Calculated properties

crystal  space group  system  method  result
zinc nickel oxide Zn5NiO6  C2/m, #12  shear strain of +1.5% between the [100] and [010] directions  HSE06  lowest optical phonon at the zone centre (negative if imaginary) 136.7 cm⁻¹
ordered In0.5Al0.5N  P3m1, #156  uniaxial strain ∥ [1-100]: -0.8%  PET-MAD-S 1.6 (machine-learned potential)  volume 12.8 Å³/atom
intermetallic LaPdGa  P-6m2, #187  -  PBEsol  formation energy -0.81 eV/atom
tungsten molybdenum silicide W2MoSi6  Fmmm, #69  -  PBEsol  formation energy -0.50 eV/atom
NaCuHgGeSSe3  P1, #1  -  r2SCAN  hole mass (harmonic mean over directions) 0.305 m_e
intermetallic ZrNi4Ag  F-43m, #216  (001) biaxial strain, ε = +2.4%  EAM (force field)  energy relative to the unstrained cell 9.150 meV/atom; mean in-plane stress, positive in tension 4.444 GPa
La2Y2O4TeSe  Amm2, #38  (001) biaxial strain, ε = -2%  HSE06  computed smallest direct gap 3.087 eV
B3NP2  Imm2  -1.5% uniaxial strain along [010]  PBEsol  volume 9.4 Å³/atom
Hg2Zn5S4Se3  R3m  -  PET-OMAD-S (machine-learned potential)  shear modulus (Hill average) 24.47 GPa; Young's modulus (Hill average) 65.03 GPa; elastic constant C11 92.31 GPa; elastic constant C12 47.06 GPa; elastic constant C13 42.36 GPa; elastic constant C33 123.7 GPa
Mo2SiP  P4mm, #99  -  PET-OMat-S (machine-learned potential)  bulk modulus 213 GPa
ordered Hf0.5Zr0.5Au4  P4/m, #83  -  r2SCAN+rVV10  formation energy -0.45 eV/atom
ordered Zn0.2Cd0.8S0.4Se0.6  R3m, #160  -  r2SCAN+rVV10  volume 25.8 Å³/atom